{"compound": "Pb5SnTe6", "space_group": "P-31m", "method": "PBEsol", "formation energy [eV per atom]": -0.32}
{"compound": "ZnPtAgMg", "space_group": "F-43m", "method": "PBEsol", "remark": "without LO-TO splitting", "highest zone-center phonon [cm⁻¹]": 279}
{"compound": "AlZnRh2", "space_group": "Fm-3m", "system": "-1% [001] uniaxial strain", "method": "PBEsol", "volume [Å³ per atom]": 13.0}
{"compound": "Ir2BaAs2", "space_group": "I4/mmm", "method": "HISS", "lowest optical phonon at the zone centre (negative if imaginary) [cm⁻¹]": 78.56}